formula  space group  system  functional  result  measured
HfTiSi₂S₈  I4̄m2  -1.5% axial strain in the [100] direction  r²SCAN  lattice constant c 7.360 Å; density 3.739 g/cm³; mean distance to the nearest neighbour 2.185 Å; shortest distance from Ti to its first shell of neighbours 2.531 Å; longest distance from Ti to its first shell of neighbours 2.611 Å; mean transverse strain 0.276 %  -
Sr₃Ag₂Mg₂P₄  P3̄m1  -1% (101̄0) biaxial strain  r²SCAN  lattice constant c 15.42 Å; density 4.271 g/cm³; mean distance to the nearest neighbour 2.727 Å; shortest distance from Sr to its first shell of neighbours 3.136 Å; longest distance from Sr to its first shell of neighbours 3.665 Å; strain normal to the (10-10) plane 0.545 %  -
Cu₃AsS₄  I4̄2m  +1% axial strain in the [100] direction  r²SCAN  lattice constant c 10.44 Å; density 4.500 g/cm³; mean distance to the nearest neighbour 2.269 Å; shortest distance from Cu to its first shell of neighbours 2.271 Å; longest distance from Cu to its first shell of neighbours 2.302 Å; mean transverse strain -0.380 %  unstrained Cu3AsS4 (I-42m): c = 10.44 Å; unstrained Cu3AsS4 (luzonite, I-42m): density = 4.4 g/cm³ (specific gravity of mineral)
Ag₂CdGeS₄  I4̄2m  -1% axial strain in the [100] direction  HSE06  lattice constant c 11.82 Å; density 4.730 g/cm³; mean distance to the nearest neighbour 2.356 Å; shortest distance from S to its first shell of neighbours 2.232 Å; longest distance from S to its first shell of neighbours 2.566 Å; mean transverse strain 0.407 %  unstrained Ag2CdGeS4 (orthorhombic): density = 4.827 g/cm³ (calculated from X-ray cell)